According to r2SCAN, Sc2Zr (C2/m, No. 12) has a modulus of elasticity in shear of 41.5 GPa, an E-modulus of 103 GPa, a Poisson ratio (ν) of 0.25, a crystallographic density Dx of 4.13 g cm⁻³, a K of 67.8 GPa and a universal anisotropic index of 0.02.
At the r2SCAN level, PdInSb (F-43m, No. 216) shows a modulus of elasticity in shear of 23.7 GPa, an E-modulus of 65.4 GPa, a Poisson ratio (ν) of 0.38, a crystallographic density Dx of 8.40 g cm⁻³, a K of 91.4 GPa and a universal anisotropic index of 0.01.